Ir1 Na1 S2 in R-3m, rhombohedral by HSE06 → calculated E_g 2.16 eV
As4 Ba3 P2 Sr3 in P-62m, hexagonal by MACE-MPA-0 (machine-learned potential) → V/N 32.9 Å^3/atom
Al1 Cd1 N3 Si1 in P21, monoclinic by SevenNet-0 (machine-learned potential) → softest optical mode frequency at q = 0 (negative if unstable) 105.4 1/cm
2H-NbSe2 in P63/mmc, +4.5% biaxial strain in the (0001) plane, other dimensions held by HSE06+D3(BJ) → calculated E_g 0.00 eV; vs observed: unstrained NbSe2 (P63/mmc): band gap 0 eV (a metal, no gap)
Al3 Pd1 Si2 Zr3 in P-62m, hexagonal by PBEsol → formation energy from the elements -0.78 eV per atom
Ag1 Al1 Cd1 Mn1 O4 in I-4, tetragonal by mBEEF → maximum site-projected spin moment 4.487 μB, E_mix (ref. AgCd2AlO4 and AgMn2AlO4, both I-42m) -8.861 meV atom⁻¹
InGa2AlSb4 in I-4, +3% uniaxial strain along [110], other dimensions held by PBEsol → elastic strain energy 7.345 meV atom⁻¹, longitudinal stress in uniaxial tension (+) or compression (−) 2.514 GPa
Cu1 Sb1 Te1 in Pmn21, orthorhombic by r2SCAN → bulk resistivity at room temperature 32.9 micro-ohm cm
Si1 V5 in Cmmm, orthorhombic, at a pressure of 3 GPa by PBEsol+DMFT → calculated E_g 0.00 eV
NaPSe2 in R-3m by LDA → softest optical mode frequency at q = 0 (negative if unstable) 94.91 1/cm
Pd3Nb2O8 in P-1 by PBEsol → bulk modulus 66 GPa
L12 Fe3Al in Pm-3m by LDA → electronic density of states near the Fermi level (within about 0.4 eV) 0.897 states/eV per atom, spin polarisation near the Fermi level -25.69 %, maximum site-projected spin moment 2.223 μB; vs observed: Fe3Al (Fm-3m): ordered moment 2.14 μB (for Fe, Fe I site)